First-principles data

When Sc3AsO7 (C2221) is calculated with r²SCAN, the shear elastic modulus is 109 GPa, the elastic modulus (E) is 273 GPa, the Poisson's ratio (μ) is 0.26, the mass density is 4.57 g/cc, the bulk modulus is 184 GPa and the universal elastic anisotropy index is 0.45. We ran r²SCAN on CsRbHfF6 (No. 163) and found that its me* (∥ ab) is 0.61 mₑ and its c-axis electron effective mass is 0.54 mₑ. When BaFeNiP2 (I-4m2) is calculated with HSE, the computed E_gap is 0.00 eV. When HfCuGe (No. 62) is calculated with r²SCAN, the average QTAIM atomic volume of Hf is 14.5 Å³, the average QTAIM atomic volume of Cu is 13.7 Å³ and the average QTAIM atomic volume of Ge is 18.9 Å³. When RbCeSnSe3 (No. 11) is calculated with r2SCAN+rVV10, the μ0M is 0.056 T. We ran r²SCAN on N-wollastonite (YSiO2N) (No. 15) and found that its effective electron mass at 12° to the a direction is 0.51 mₑ, its effective electron mass in the b direction is 0.53 mₑ and its effective mass of electrons at an angle of 12° to the normal of the ab plane is 0.65 mₑ. We ran r²SCAN on YNiCu2Ga (Imm2) and found that its PDOS(EF) of yttrium 4d orbitals per eV per atom of Y is 0.72, its PDOS(EF) of nickel 3d orbitals per eV per atom of Ni is 0.58, its PDOS(EF) of copper 3d orbitals per eV per atom of Cu is 0.12, its PDOS(EF) of gallium 4s orbitals per eV per atom of Ga is 0.076 and its PDOS(EF) of gallium 4p orbitals per eV per atom of Ga is 0.58. We ran r2SCAN+rVV10 on ZnSb (No. 44) and found that its average QTAIM charge of Zn is 0.32 e and its average QTAIM charge of Sb is -0.32 e. We ran r2SCAN+rVV10 on C20H28MgNa2O26 (No. 12) and found that its main component Vzz of the EFG tensor at Na is 1.05 ×10²¹ V/m², its asymmetry parameter of the electric field gradient at Na is 0.18, its Na quadrupolar coupling magnitude is 2.64 MHz, its highest Na NQR frequency is 1.32 MHz, its main component Vzz of the EFG tensor at Mg is -0.33 ×10²¹ V/m² and its asymmetry parameter of the electric field gradient at Mg is 0.17. When galena (PbS) is calculated with r2SCAN+rVV10 shifted to the HSE06 gap, the static refractive index n(0) is 3.71, the ε_inf is 13.7, the refractive index at 589 nm is 4.49, the direct absorption edge (α = 1 μm⁻¹) is 0.94 eV, the computed absorption onset relative to the band gap is 0.13 eV and the direct absorption edge (α = 10 μm⁻¹) is 1.99 eV. Experimentally, PbS (Fm-3m) has a refractive index of 4.1 (bulk) and an electronic permittivity of 17.2 (NaCl type, 300 K). When YScPt4Ga2 (No. 187) is calculated with r²SCAN, the average QTAIM atomic volume of Y is 14.1 Å³, the average QTAIM atomic volume of Sc is 10.5 Å³, the average QTAIM atomic volume of Pt is 22.7 Å³ and the average QTAIM atomic volume of Ga is 13.7 Å³. When BaAgAl6 (No. 123) is calculated with r²SCAN, the bulk resistivity times mean free path along the axis where the product is largest is 39.7 ×10⁻¹⁶ Ω m². We ran r²SCAN on SrY4In5 (P4/mmm) and found that its formation enthalpy is -0.59 eV atom⁻¹. We ran r²SCAN on La3BC2Br2 (No. 62) and found that its average QTAIM charge of La is 1.64 e, its average QTAIM charge of B is 1.20 e, its average QTAIM charge of C is -2.27 e and its average QTAIM charge of Br is -0.79 e. We ran r²SCAN on Ni2ZnP2 (C2/m) and found that its shear elastic modulus is 62.2 GPa, its elastic modulus (E) is 164 GPa, its Poisson's ratio (μ) is 0.32, its mass density is 6.27 g/cc, its bulk modulus is 150 GPa and its universal elastic anisotropy index is 0.40. We ran r²SCAN on Na2Pd(NO2)4 (Pna21) and found that its elastic stiffness C11 is 43.7 GPa, its elastic stiffness C12 is 17.6 GPa, its elastic stiffness C13 is 18.7 GPa, its elastic stiffness C22 is 30.3 GPa, its elastic stiffness C23 is 22.7 GPa and its elastic stiffness C33 is 50.0 GPa. We ran r²SCAN on Ti2V4Al3C3 (No. 15) and found that its small-sphere absorption in water over the 400–700 nm range is 12 μm²/μm³ and its small-sphere absorption in water over the 700–1350 nm range is 6.1 μm²/μm³. We ran r²SCAN on Ti2Ta2Ir (No. 139) and found that its average QTAIM charge of Ti is 1.24 e, its average QTAIM charge of Ta is -0.35 e and its average QTAIM charge of Ir is -1.77 e. We ran r²SCAN on La6Ir3Au (P21/m) and found that its formation enthalpy is -0.78 eV atom⁻¹. When Ba3Au2Bi2 (No. 12) is calculated with r2SCAN+rVV10, the free-carrier plasma frequency is 2.64 eV, the square root of the mean-square Fermi velocity is 4.43 ×10⁵ m/s, the electrical resistivity times electron MFP is 36.3 ×10⁻¹⁶ Ω m², the ωp,min is 1.25 eV, the maximum plasma energy ħω_p is 3.11 eV and the resistivity–mean free path product along the best axis is 26.7 ×10⁻¹⁶ Ω m². When YMgAuGa (No. 216) is calculated with r²SCAN, the formation enthalpy is -0.67 eV atom⁻¹. When TaPdAl2 (P4/mmm) is calculated with r²SCAN, the color coordinate L* is 77, the CIELAB a* is 2, the CIELAB b* is 0.00 and the colour coordinate C* (CIELAB) is 2. We ran r²SCAN on YB6 (No. 221) and found that its λ at the reflectance dip is 620 nm and its reflectance at the dip is 5 %. We ran r2SCAN+U on Ni3OF5 (P1) and found that its energy above the ground-state hull is 69 meV atom⁻¹ and its mass density is 4.80 g/cc. When La3SbO3 (No. 12) is calculated with r²SCAN, the number of electrons in occupied 5d states per La atom is 1.4, the occupied La 5d band center relative to the valence band maximum is -4.12 eV, the number of electrons in occupied 4f states per La atom is 0.2, the occupied La 4f band center relative to the valence band maximum is -3.40 eV, the number of electrons in occupied 5s states per Sb atom is 1.6 and the occupied Sb 5s band center relative to the valence band maximum is -8.60 eV. When C7H9Cl3GaN (No. 2) is calculated with r2SCAN+rVV10, the number of electrons in occupied 2p states per N atom is 3.3, the occupied N 2p band center relative to the valence band maximum is -4.49 eV, the number of electrons in occupied 1s states per H atom is 0.7, the occupied H 1s band center relative to the valence band maximum is -4.73 eV, the number of electrons in occupied 4s states per Ga atom is 0.8 and the occupied Ga 4s band center relative to the valence band maximum is -7.79 eV. We ran r²SCAN on Rb2CeAc2O6 (No. 12) and found that its main component Vzz of the EFG tensor at Ac is 54.9 ×10²¹ V/m² and its asymmetry parameter of the electric field gradient at Ac is 0.25. We ran r2SCAN+rVV10 on C23H16O (No. 2) and found that its average QTAIM atomic volume of C is 10.8 Å³, its average QTAIM atomic volume of H is 6.6 Å³ and its average QTAIM atomic volume of O is 18.7 Å³. We ran r2SCAN+U on LaMnO3 (No. 194) and found that its interband ε2 at 0.5 eV is 4.7, its interband ε2 at 0.75 eV is 2.7, its interband ε2 at 1 eV is 1.9, its interband ε2 at 1.25 eV is 1.4, its interband ε2 at 1.5 eV is 1.2 and its interband ε2 at 2 eV is 0.97. When ScHf2Pd4Si4 (No. 71) is calculated with r²SCAN (remark: metallic, and in good metals electrons carry most of the heat), the Pugh ratio (K/G) is 1.98, the longitudinal speed of sound is 5.64 km s⁻¹, the transverse sound velocity is 3.10 km s⁻¹, the mean sound speed is 3.46 km s⁻¹, the Debye temperature θD is 408 K and the minimum lattice thermal conductivity κ_min is 1.0 W/m·K. When Ca2TiRh5B2 (No. 127) is calculated with r²SCAN, the unscreened Drude plasma energy is 3.33 eV, the lowest of the three principal unscreened plasma energies is 3.24 eV, the energy of the lowest-lying plasmon is 12.92 eV, the solar absorptance αs (opaque) is 47 %, the T_vis of a 10 nm film is 25 % and the hyperbolic spectral bandwidth Δ(ħω) is 0.00 eV. When Ti8FeCu3 (P4/mmm) is calculated with r²SCAN, the shear elastic modulus is 63.9 GPa, the elastic modulus (E) is 166 GPa, the Poisson's ratio (μ) is 0.30, the mass density is 5.83 g/cc, the bulk modulus is 139 GPa and the universal elastic anisotropy index is 0.61.